Computed values

[HSE06 hybrid DFT] SiO2 on Si(001), Si atom (bonded to 1 H at 1.60 Å and 3 Si at 2.34 Å; bonded to the added H; 8.1 Å into the Si from the interface) at interstitial H (charge +1; 7.0 Å into the Si from the interface) in a stack (remark: one small model of the interface): ground-state intrinsic atomic orbital charge q_IAO of Si = 0.23 e